{"compound": "amorphous AlF₃", "system": "ligand transfer F* + AlCl(CH3)2 → CH3* + AlFCl(CH3), which hands CH3 to a top Al atom (originally bonded to 5 F), 1.39 nm² slab cell", "method": "r²SCAN+rVV10", "remark": "one site of one small amorphous model", "C-Al distance at the transition state (a bond that the reaction forms) [Å]": 2.01, "Al-F distance at the transition state (a bond that the reaction forms) [Å]": 1.73, "Al-C distance at the transition state (a bond that the reaction breaks) [Å]": 2.57, "F-Al distance at the transition state (a bond that the reaction breaks) [Å]": 1.95, "lower bound on the transition state's imaginary frequency [cm-1]": 113}
{"compound": "amorphous AlOF", "system": "ligand transfer F* + Si(CH3)4 → CH3* + SiF(CH3)3, which hands CH3 to a top Al atom (originally bonded to 4 F and 2 O), 1.39 nm² cell", "method": "r²SCAN+rVV10", "remark": "one site of one small amorphous model; the starting site has a lower form", "C-Al distance at the transition state (a bond that the reaction forms) [Å]": 2.01, "Si-F distance at the transition state (a bond that the reaction forms) [Å]": 2.00, "Si-C distance at the transition state (a bond that the reaction breaks) [Å]": 2.60, "F-Al distance at the transition state (a bond that the reaction breaks) [Å]": 3.21, "lower bound on the transition state's imaginary frequency [cm-1]": 127}